We ran r2SCAN+U on orthoferrite FeTbO₃ and found that its Pugh's ratio B/G is 2.15, its compressional wave velocity is 6.43 km/s, its transverse elastic wave velocity v_t is 3.44 km/s, its average elastic wave velocity v_m is 3.84 km/s, its Debye temperature (Θ_D) is 509 K and its κ_ph,min is 1.5 W/(m K).
We ran r2SCAN on Al₂InF₉ (space group P321, trigonal) and found that its Pugh's ratio B/G is 0.63, its compressional wave velocity is 4.67 km/s, its transverse elastic wave velocity v_t is 3.34 km/s, its average elastic wave velocity v_m is 3.61 km/s, its Debye temperature (Θ_D) is 467 K and its κ_ph,min is 1.2 W/(m K).
We ran r2SCAN+rVV10 on Sn₄OS₃ (space group Pmn2₁, orthorhombic) and found that its Pugh's ratio B/G is 1.83, its compressional wave velocity is 3.00 km/s, its transverse elastic wave velocity v_t is 1.69 km/s, its average elastic wave velocity v_m is 1.88 km/s, its Debye temperature (Θ_D) is 191 K and its κ_ph,min is 0.42 W/(m K).
When Chevrel-phase Mo₆NaSe₈ is calculated with r2SCAN (remark: metallic, and in good metals electrons carry most of the heat), the Pugh's ratio B/G is 2.79, the compressional wave velocity is 3.17 km/s, the transverse elastic wave velocity v_t is 1.56 km/s, the average elastic wave velocity v_m is 1.75 km/s, the Debye temperature (Θ_D) is 188 K and the κ_ph,min is 0.45 W/(m K).
We ran r2SCAN on AuMgCa (space group P4/nmm, tetragonal) (remark: metallic, and in good metals electrons carry most of the heat) and found that its Pugh's ratio B/G is 2.43, its compressional wave velocity is 3.64 km/s, its transverse elastic wave velocity v_t is 1.87 km/s, its average elastic wave velocity v_m is 2.10 km/s, its Debye temperature (Θ_D) is 217 K and its κ_ph,min is 0.49 W/(m K).
We ran r2SCAN on LaRhB₂O₆ (space group R3̄, rhombohedral) and found that its Pugh's ratio B/G is 3.51, its compressional wave velocity is 6.55 km/s, its transverse elastic wave velocity v_t is 2.97 km/s, its average elastic wave velocity v_m is 3.35 km/s, its Debye temperature (Θ_D) is 444 K and its κ_ph,min is 1.4 W/(m K).
When CuPd₂CaAs (space group P4/nmm, tetragonal) is calculated with r2SCAN (remark: metallic, and in good metals electrons carry most of the heat), the Pugh's ratio B/G is 3.07, the compressional wave velocity is 4.47 km/s, the transverse elastic wave velocity v_t is 2.13 km/s, the average elastic wave velocity v_m is 2.39 km/s, the Debye temperature (Θ_D) is 273 K and the κ_ph,min is 0.71 W/(m K).
We ran r2SCAN on RuRhCaO₆ (space group P3̄1c, trigonal) and found that its Pugh's ratio B/G is 2.42, its compressional wave velocity is 5.81 km/s, its transverse elastic wave velocity v_t is 3.00 km/s, its average elastic wave velocity v_m is 3.36 km/s, its Debye temperature (Θ_D) is 430 K and its κ_ph,min is 1.2 W/(m K).
We ran r2SCAN on Al₂MgGeN₄ (space group I4̄2m, tetragonal) and found that its Pugh's ratio B/G is 1.72, its compressional wave velocity is 9.27 km/s, its transverse elastic wave velocity v_t is 5.30 km/s, its average elastic wave velocity v_m is 5.89 km/s, its Debye temperature (Θ_D) is 787 K and its κ_ph,min is 2.2 W/(m K).
We ran r2SCAN on IrCoGe₄ (space group P4/mmm, tetragonal) (remark: metallic, and in good metals electrons carry most of the heat) and found that its Pugh's ratio B/G is 4.23, its compressional wave velocity is 4.53 km/s, its transverse elastic wave velocity v_t is 1.92 km/s, its average elastic wave velocity v_m is 2.17 km/s, its Debye temperature (Θ_D) is 257 K and its κ_ph,min is 0.74 W/(m K).
When Er₂BaTe₄ (space group Pnma, orthorhombic) is calculated with r2SCAN+rVV10, the Pugh's ratio B/G is 1.89, the compressional wave velocity is 3.41 km/s, the transverse elastic wave velocity v_t is 1.90 km/s, the average elastic wave velocity v_m is 2.11 km/s, the Debye temperature (Θ_D) is 193 K and the κ_ph,min is 0.38 W/(m K).
When La4SnGe (space group P21/m) is calculated with r2SCAN (remark: metallic, and in good metals electrons carry most of the heat), the Pugh's ratio B/G is 2.13, the compressional wave velocity is 3.37 km/s, the transverse elastic wave velocity v_t is 1.81 km/s, the average elastic wave velocity v_m is 2.02 km/s, the Debye temperature (Θ_D) is 190 K and the κ_ph,min is 0.39 W/(m K).